| Crystal | Space group | Theory | Remark | Magnetic moment per atom [μ_B/atom] |
|---|---|---|---|---|
| Ag2CO3 | P21/m | PBE+D3 | - | 0.00 |
| Th7B2C3 | Pm | DFT (PBE) | - | 0.00 |
| Be3Pd2Co | P4/mmm | r2SCAN meta-GGA | - | 0.00 |
| Os3Ru3Th2B2 | R-3m | r2SCAN meta-GGA | - | 0.00 |
| LaPd2P2 | I4/mmm | DFT (PBEsol) | - | 0.00 |
| RaNa2Sb2 | I4/mmm | r2SCAN+rVV10 | - | 0.00 |
| Pd3Rh3SbAs2 | P-62m | r2SCAN meta-GGA | - | 0.00 |
| layered perovskite rubidium lanthanum tantalate | - | r2SCAN+rVV10 | - | 0.00 |
| ordered In0.5Ga0.5S | I4/mcm | r2SCAN+rVV10 | - | 0.00 |
| bromine(V) fluoride | I4 | r2SCAN+rVV10 | - | 0.00 |
| VLiCl3 | P63/mmc | r2SCAN+U+rVV10 | - | 0.00 |
| β-Ni3Sb | - | r2SCAN+rVV10 | - | 0.00 |
| ZrZnAc2O6 | C2/m | HSE06 hybrid DFT | - | 0.00 |
| Ni2CaSi | Pmma | DFT (PBEsol) | the magnetic order is undecided | 0.22 |
| Nb3O2 | P4/mmm | r2SCAN meta-GGA | - | 0.00 |
| Rb2Au3Tl | Pmma | r2SCAN meta-GGA | - | 0.00 |
| ULaSe5 | Pmmn | r2SCAN meta-GGA | - | 0.00 |
| V6AlP | Pm-3 | DFT (PBE) | - | 0.00 |
| MoMn2Na2N4 | I-42m | r2SCAN meta-GGA | - | 0.00 |
| Cs3KTe | Pm-3m | DFT (PBE) | - | 0.00 |
| CrNaBr3 | C2/c | r2SCAN+rVV10 | - | 0.00 |
| half-Heusler InLiGe | - | r2SCAN meta-GGA | - | 0.00 |
| Ga3Ni9Ti4 | Pm-3m | DFT (PBE) | - | 0.00 |
| barium monoferrite | Ama2 | PBE+U | - | 0.00 |
| elpasolite GaKCs2F6 | - | HSE06 hybrid DFT | - | 0.00 |
| Tl2PbO2 | Pnma | r2SCAN+rVV10 | - | 0.00 |
| CrInCdS4 | Imma | r2SCAN meta-GGA | - | 0.00 |
| RuLi2Si | F-43m | r2SCAN meta-GGA | - | 0.00 |
| KFe2S4 | I4/m | r2SCAN meta-GGA | - | 0.00 |
| cubic perovskite potassium trifluoronickelate | Pm-3m | DFT (PBE) | - | 0.00 |
| Pd6Mn7Ge5 | P-62m | r2SCAN meta-GGA | - | 0.99 |
| Sr2HfReO6 | P21/c | r2SCAN meta-GGA | - | 0.00 |